Q: What does rev-vdW-DF2//r2SCAN+rVV10 give for F2 on a Ge(100)-(2×1) slab whose dimer atoms each carry one Cl (coverage 0.78 per nm², reacted: split into 2 × F (on Ge), 1 F-F bond opened) (remark: not checked against measurements; other products may be lower)?
A: The ΔE_ads, reactive, from the gas phase (exothermic < 0) is -6.08 eV.

Task: estimate the ωB97M-V/SMD//B3LYP-D4 result for the first transition state in the aqueous cleavage of the Si-Si bond of SiH2(OH)-SiH2CH3 (a cluster model of carbon-doped silicon) by HF2⁻ (3 further explicit waters, etchant at 1 mol/L, associative path; at this point: Si-F forms).
Answer: bond order (Wiberg) of the Si–Si linkage to the departing fragment 0.96, intrinsic atomic orbital (IAO) charge on the Si center 0.85 e, IAO partial charge of the leaving silicon atom 0.60 e and Wiberg bond order (WBO) of the forming silicon–fluorine bond 0.11

Task: estimate the r2SCAN+rVV10//rev-vdW-DF2 result for the reaction HI* + Cl* → HCl* + I* on Ru(0001) (remark: not checked against measurements).
Answer: energy change of the surface reaction, each species adsorbed on its own -0.46 eV

Task: estimate the DFT-PBEsol result for interstitial Fe in beta-Si3N4 (P63/m) (in the lowest form on its migration path) (remark: not checked against measurements).
Answer: relaxation volume for q = +1, EF at the VBM 1.3 Å^3 and relaxation volume in charge state +1 with the Fermi level at the conduction band minimum 3.4 Å^3